Simulation summary

formula & symmetry & system & theory & remark & result \\
\hline
wurtzite-derived ZnSiN2 & - & Li_{Zn} defect & HSE & further charges may be stable & (0/-) level relative to the valence band maximum 0.59 eV; (0/-) level's depth below the conduction band minimum 4.24 eV \\
AlGaP (Al content 63.1%) & #216 & random mixed crystal & HSE & - & Ec(k ≈ (0.85, 0, 0)) − E_VBM 2.37 eV \\
Y6FeSi2S14 & P3 & (10-10) surface, ending in half a plane of Fe over S, S, Y and S, from the bulk band edges & r²SCAN & - & E_vac − E_CBM 3.74 eV \\
Ba2Ti6O13 (20-1) surface & #12 & outermost layer O, subsurface O and Ba & r2SCAN+U & - & outward displacement of the outermost O atoms relative to the slab centre -0.06 Å \\